Calculated properties

According to r2SCAN+rVV10, a Cl atom (bonded to 2 Cu of the surface) of the adsorbed product of the step SiH2Cl2 → SiH2Cl* + Cl* on bare Cu(110) (coverage 0.93 per nm²) (remark: the product may have lower forms) has a Cl–Cu(surf) bond length of 2.24 Å and a height relative to the topmost heavy atom of the surface before adsorption of 1.9 Å.
According to r2SCAN ΔSCF on HSE06 geometries, an O atom (bonded to 3 Al at 1.77 to 1.94 Å; 2.4 Å from the defect's centre; 4.5 Å into the amorphous Al2O3 from the interface) at an O vacancy (charge +2; 3.3 Å into the amorphous Al2O3 from the interface) in a stack of amorphous Al2O3 on amorphous In3GaZn2O8 (remark: atoms' shifts narrowly missed their lab check; one small model of the interface; includes a wider rearrangement of the stack) has an O 1s CLS vs. the same atom with the defect absent of 1.19 eV.
At the G0W0@ωB97X-D3(BJ)//ωB97X-D3(BJ) level, gaseous CoCp(NMe3) (name: (cyclopentadienyl)(trimethylamine)cobalt) (remark: not checked against measurements) shows an electron binding energy of occupied level 1, numbered downward from the highest with degenerate levels taken together of 5.6 eV, an electron binding energy of occupied level 2, numbered downward from the highest with degenerate levels taken together of 6.3 eV, an electron binding energy of occupied level 3, numbered downward from the highest with degenerate levels taken together of 6.3 eV, an electron binding energy of occupied level 4, numbered downward from the highest with degenerate levels taken together of 6.5 eV, an electron binding energy of occupied level 5, numbered downward from the highest with degenerate levels taken together of 7.1 eV and an electron binding energy of occupied level 6, numbered downward from the highest with degenerate levels taken together of 7.4 eV.
At the rev-vdW-DF2 level, an ordered monolayer of the carboxylic acid C19H38O2 (R-COOH → RCOO* + ½ H2, R = octadecyl) on clean Co(0001) (5.44 molecules per nm², 2 per cell) (remark: not checked against measurements) shows a SAM formation energy per molecule vs the unfunctionalized surface and gas-phase precursor (negative if exothermic) of -2.47 eV, an area-normalised energy of reaction between the uncoated substrate and the vapour (negative when exothermic) of -13.4 eV/nm² and a surface work function prior to functionalisation of 5.23 eV.
At the G0W0 from r2SCAN + r2SCAN+rVV10 relaxation energies level, rhodium incorporated on the molybdenum sublattice in 3R-MoS₂ (remark: less sure for a partly filled d or f shell; not converged with the cell's size; not checked against measurements) shows a transition level ε(+1/0) measured from the VBM of 0.25 eV.
According to ωB97M-V/SMD//B3LYP-D4, the ZrO₂ model cluster Zr(OH)₂F-OZr(OH)₃ at the second intermediate of its zirconium–oxygen bond cleavage by HF in aqueous medium (3 further explicit waters, etchant at 1 mol/L, a path on which the metal first binds the new group; at this point: with the bond whole and a new group other than water on the metal) has a Wiberg bond index of the Zr–O bond to the leaving group of 0.45, a partial charge on the central Zr from IAO population analysis of 1.81 e and an IAO charge on the leaving O of -0.83 e.
At the r2SCAN+rVV10 level, the etch step *Ga + *OH + HCl(g) → *Ga-Cl + H2O(g) (HCl turning OH into H2O; once the site has reacted with 1 HCl) on bare (010) surface of β-Ga₂O₃ (1.37 nm² cell) (remark: the surface is metastable, as it has a lower form) shows a Ga-Cl distance at the transition state (a bond that the reaction forms) of 2.54 Å, a O-H distance at the transition state (a bond that the reaction forms) of 1.45 Å, a scissile Cl–H bond length in the transition structure of 1.40 Å, an O···Ga distance in the TS, shorter of the two bonds that break of 1.94 Å, an O-Ga bond length at the saddle point, longer of two broken bonds of 2.20 Å and a lower-bound value of the transition structure's imaginary frequency of 233 cm-1.
According to LAK on r2SCAN geometries, 4H-SiC (P63mc) with Tl on 1.56% of the C sites (7.6×10²⁰ cm⁻³) (periodic array of neutral dopants, site beside 4 Si (hexagonal), at the undoped r2SCAN lattice, site symmetry 3m, no spin-orbit coupling) (remark: not checked against measurements; another form is close in energy, and other methods may prefer it) has a calculated average energy of the spin-minority Tl p gap state, referenced to the valence-band maximum of 1.80 eV, a calculated minority-spin Tl p in-gap band minimum relative to the VBM of 1.40 eV, a calculated upper edge of the minority-spin Tl p in-gap level relative to the VBM of 2.19 eV, an occupation of the minority-spin Tl p level in the band gap of 67 % and a Tl weight of the minority-spin Tl p gap level of 31 %.
According to rev-vdW-DF2//r2SCAN+rVV10, the reaction O-H* + TiCp(OMe)3 → O-Ti(C5H5)(OMe)2* + MeOH (first ligand exchange) on α-cristobalite SiO2(101) with 4.9 single silanols per nm² (1.63 nm² cell) (remark: not checked against measurements) has a binding energy of the reactant to the surface (negative if bound) of -1.22 eV, a reaction energy after byproduct desorption, relative to the separated reactants of -0.70 eV, an overall reaction energy at the most favourable site found (isolated reactants → isolated products) of -0.96 eV, a net energy change for adsorption plus surface reaction, starting from separated reactants and excluding product desorption of -1.33 eV and a desorption energy of the gaseous byproduct of 0.63 eV.
At the GGA-PBEsol level, the band of the Hf-O stretch of OH bonded to Hf (one mode per cell) at the reacting site before the step O-H* + TiCl4 → O-TiCl3* + HCl on OH-covered monoclinic HfO₂(1̄11) (2.3 terminal OH nm⁻², 2.3 bridging OH nm⁻²) (1.3 nm² cell) (remark: such values missed their lab check in r2SCAN+rVV10; less sure, as it couples to atoms that were held) shows a ν̃_harm of 513 cm-1.
At the PBEsol on r2SCAN geometries level, interstitial Cd in TiB2 (P6/mmm) (remark: not checked against measurements; may not be converged with the cell's size; it pushes an atom of B off its site) shows a solution energy of Cd relative to bulk Cd of 12.81 eV.
According to rev-vdW-DF2, the saddle-point configuration for an inward S hop at the Ta(110) surface (1.6 S atoms/nm², between its most stable site on the surface and that up to 2.15 Å deep) (remark: the saddle leads to a state with a displaced host atom) has a S height above the topmost atoms of the clean surface of -0.55 Å, a shortest S–Ta distance of 2.29 Å and a Bader net atomic charge Q(S) of -1.36 e.